Simulation summary

the surface reaction SiCl3CH2CHCH2(a) → CH2CHCH2(a) + SiCl3(a) over Si-terminated IrSi(011) (axes b < a < c) was studied in harmonic transition-state theory on r2SCAN+rVV10//rev-vdW-DF2 (remark: the same calculation in rev-vdW-DF2 missed its lab check on barriers), where its decadic logarithm of the forward rate coefficient in s⁻¹ at 200 °C equals -3.1, its decadic logarithm of the forward rate coefficient in s⁻¹ at 300 °C equals -0.1, its decadic logarithm of the forward rate coefficient in s⁻¹ at 400 °C equals 2.0, its log10(k_rev/s⁻¹) at 300 °C, per site at unit coverages equals -12.4 and its log10 of the probability of reaction per surface impingement from the gas at 300 °C equals -5.8.
H loss from cyclo[C(CH2CH3)(O)CCHCHCHCH]* to the surface, giving cyclo[C(CH2CH3)(O)CCCHCHCH]* + H*, on Mo(321) was studied in harmonic transition-state theory on rev-vdW-DF2 (remark: this method missed its lab check on barriers), where its decadic logarithm of the forward rate coefficient in s⁻¹ at 200 °C equals 7.9, its decadic logarithm of the forward rate coefficient in s⁻¹ at 300 °C equals 8.9, its decadic logarithm of the forward rate coefficient in s⁻¹ at 400 °C equals 9.7 and its log10(k_rev/s⁻¹) at 300 °C, per site at unit coverages equals 0.9.
CHCHCHC* → CHCHC* + CH* on HfSi(210) (Si-term., b < c < a) was studied in harmonic transition-state theory on rev-vdW-DF2 (remark: this method missed its lab check on barriers), where its decadic logarithm of the forward rate coefficient in s⁻¹ at 200 °C equals -0.2, its decadic logarithm of the forward rate coefficient in s⁻¹ at 300 °C equals 2.1, its decadic logarithm of the forward rate coefficient in s⁻¹ at 400 °C equals 3.7 and its log10(k_rev/s⁻¹) at 300 °C, per site at unit coverages equals 3.4.
Within harmonic transition-state theory on optB88-vdW//rev-vdW-DF2, the reaction Ru(CH2CHCH2)2* + H* → Ru(CH2CHCH2)* + CH3CHCH2* on the Ru(0001) surface (remark: the same calculation in rev-vdW-DF2 missed its lab check on barriers; the barrier may be far too high, as the path may not begin at the reactant's lowest pose) is found to have a lg(k_f/s⁻¹) at 200 °C, site-normalised, unit coverages of -2.3, a lg(k_f/s⁻¹) at 300 °C, site-normalised, unit coverages of 0.6, a lg(k_f/s⁻¹) at 400 °C, site-normalised, unit coverages of 2.6 and a log10(k_rev/s⁻¹) at 300 °C, per site at unit coverages of 1.3.